formula & space group & system & method & remark & result & experiment \\
\hline
Zr$_3$NiO & Cmcm & - & r²SCAN & - & formation energy -1.40 eV per atom & - \\
chalcopyrite MgSnAs$_2$ & - & - & AMSET without the carriers' screening of phonons (r2SCAN's bands fitted to HSE06's, with spin-orbit coupling) & - & share of polar phonons in the pure crystal's scattering of holes at 900 K 87 %; ratio of the best axis's peak power factor with holes at 900 K by AMSET to the worst axis's at that doping 1.0; peak power factor with holes at 900 K by AMSET along the best axis 29.4 μW/(cm K²); conductivity with 10¹⁹ holes per cm³ at 900 K by AMSET 33 S/cm; mobility with 10¹⁹ holes per cm³ at 900 K by AMSET 20 cm²/(V s) & - \\
FeCo7 & Im-3m & - & r²SCAN & - & share of the positive part of the expansion at 300 K that modes with a negative Grüneisen parameter cancel, by r2SCAN 0.00 %; mean linear thermal expansion at 300 K in the full quasi-harmonic approximation by r2SCAN 8.1 10⁻⁶/K & - \\
B6As & R-3m & - & r2SCAN+rVV10 & - & magnetic moment 0.00 μB per atom & - \\
ordered Ga$_{0.5}$Al$_{1.5}$O$_3$ & P$\bar{1}$ & - & HSE & - & lattice thermal conductivity along a at 300 K by the Boltzmann equation in HSE06 21.21 W/(m K); lattice thermal conductivity along b at 300 K by the Boltzmann equation in HSE06 24.16 W/(m K); lattice thermal conductivity along c at 300 K by the Boltzmann equation in HSE06 18.66 W/(m K); free path beyond which half of the heat is carried at 300 K by the Boltzmann equation in HSE06 94.0 nm; mean lattice thermal conductivity with one isotope of each element at 300 K by the Boltzmann equation in HSE06 21.57 W/(m K); share of the heat-carrying phonons' scattering that is by four-phonon collisions at 300 K by the Boltzmann equation in HSE06 2.7 % & - \\
BaZr4(AsO4)6 & R-3 & - & r²SCAN & - & bulk modulus 47 GPa & - \\
YMnW$_2$O$_8$ & P$\bar{1}$ & - & r2SCAN+U & - & shear modulus 52 GPa; Young's modulus 139 GPa & - \\
Nb3SiC & Cmcm & - & isotropic Eliashberg theory in r2SCAN & - & superconducting temperature by isotropic Eliashberg theory 1.2 K & - \\
Y$_3$CrO$_6$ & R$\bar{3}$ & - & r²SCAN & - & highest vibration at Γ, without the longitudinal shift 633 cm⁻¹; share of the strongest infrared line in the strength of all 20 %; strength of the strongest infrared line 1664 km/mol per formula unit; strength per volume of all the infrared lines 62.70 km/mol per Å³ & - \\
CaLaMg & P4/nmm & - & r2SCAN+rVV10 & the magnetic order is undecided & magnetic moment 0.00 μB per atom & - \\
Sc4AsTe3 & Cmmm & - & r²SCAN & - & shear modulus 41 GPa; Young's modulus 104 GPa & - \\
NaPTeO$_5$ & P$\bar{1}$ & - & r²SCAN & - & bulk modulus 40 GPa & - \\
Zr$_5$Zn$_4$ & P6$_3$/mcm & - & r²SCAN & - & magnetic moment 0.00 μB per atom & - \\
ScGeTe3 & P21/m & - & r2SCAN+rVV10 & - & bulk modulus 30 GPa & - \\
CaGd$_2$Te$_4$ & I$\bar{4}$2d & - & HSE & - & calculated least direct gap 1.79 eV & - \\
LiH & Fm$\bar{3}$m & temperature: 300 & GGA-PBEsol & - & lattice thermal conductivity in its best direction at 300 K by the Boltzmann equation in PBEsol 25.96 W/(m K); mean lattice thermal conductivity with one isotope of each element at 300 K by the Boltzmann equation in PBEsol 32.18 W/(m K); share of the heat-carrying phonons' scattering that is by four-phonon collisions at 300 K by the Boltzmann equation in PBEsol 14.3 %; free path beyond which half of the heat is carried at 300 K by the Boltzmann equation in PBEsol 27.5 nm; lattice thermal conductivity along a at 300 K by the Boltzmann equation in PBEsol 25.96 W/(m K); lattice thermal conductivity along b at 300 K by the Boltzmann equation in PBEsol 25.96 W/(m K) & thermal conductivity = 14.3 W/(m K) (single crystal, 300 K) \\
SrLaMgTaO$_6$(111) surface & Pc & - & r²SCAN & - & surface energy 1.39 J/m² & - \\
melilite-type Ba$_2$MgGe$_2$O$_7$ & - & - & r²SCAN & - & magnetic moment 0.00 μB per atom & - \\
olivine-type Mg$_2$SnSe$_4$ & - & - & HSE & - & magnetic moment 0.00 μB per atom & - \\
Sb$_4$AsTe$_7$ & P$\bar{3}$m1 & - & optB86b-vdW & - & density 6.42 g/cm³; energy above competing phases 36 meV/atom; states at Fermi level 0.48 per eV per atom & - \\
GeS & Cmcm & - & r2SCAN+D4 & - & lattice thermal conductivity along a at 300 K by the Boltzmann equation in r2SCAN 14.54 W/(m K); lattice thermal conductivity along b at 300 K by the Boltzmann equation in r2SCAN 1.11 W/(m K); lattice thermal conductivity along c at 300 K by the Boltzmann equation in r2SCAN 9.97 W/(m K); share of the heat-carrying phonons' scattering that is by four-phonon collisions at 300 K by the Boltzmann equation in r2SCAN 34.2 %; free path beyond which half of the heat is carried at 300 K by the Boltzmann equation in r2SCAN 28.9 nm; mean lattice thermal conductivity with one isotope of each element at 300 K by the Boltzmann equation in r2SCAN 8.90 W/(m K) & GeS (Pnma): thermal conductivity = 2 W/(m K) (single crystal, 298 K, approximate) \\
ordered Zr$_{0.75}$Ti$_{0.25}$O$_2$(105) surface & I$\bar{4}$2m & - & r2SCAN+rVV10 & - & surface energy 1.69 J/m² & - \\
MnTi3Se6 & R-3 & - & r²SCAN & without scattering by electrons or spins & lattice thermal conductivity along a at 300 K by the Boltzmann equation in r2SCAN 3.13 W/(m K); lattice thermal conductivity along b at 300 K by the Boltzmann equation in r2SCAN 3.13 W/(m K); lattice thermal conductivity along c at 300 K by the Boltzmann equation in r2SCAN 1.54 W/(m K); mean lattice thermal conductivity with one isotope of each element at 300 K by the Boltzmann equation in r2SCAN 2.61 W/(m K); lattice thermal conductivity in its best direction at 300 K by the Boltzmann equation in r2SCAN 3.13 W/(m K) & - \\
PbSc$_2$Te$_4$ & I4$_1$/amd & - & r2SCAN+rVV10 & - & formation energy -1.07 eV per atom & - \\